Calculated properties

Calculations on Hg_C in diamond (C) (charge -1, spin 1/2, about C3v symmetry, nucleus: C with 4 C at 1.49 to 1.57 Å, 1.49 Å from the atom with the most spin, mean of 3 alike) with HSE06 yield a smallest-magnitude principal component of the carbon-13 HFC tensor of -18.3 MHz, a principal ¹³C hyperfine coupling constant of intermediate magnitude of -19.8 MHz, an A(¹³C) principal value (largest in magnitude) of -21.4 MHz and a core-polarization contribution to the ¹³C isotropic hyperfine coupling constant of 1.92 MHz.

With HSE06, we obtain for B on C's site next to B on Si's site in 3C-SiC (F-43m) (3C polytype, charge +1, spin 1/2, about Cs symmetry, nucleus: C with 4 Si at 1.87 to 1.89 Å, 3.1 Å from the atom with the most spin, mean of 2 alike) (remark: probably depends on the cell's size) a smallest-magnitude principal component of the carbon-13 HFC tensor of -0.50 MHz, a principal ¹³C hyperfine coupling constant of intermediate magnitude of -0.85 MHz, an A(¹³C) principal value (largest in magnitude) of 6.90 MHz and a core-polarization contribution to the ¹³C isotropic hyperfine coupling constant of -2.81 MHz.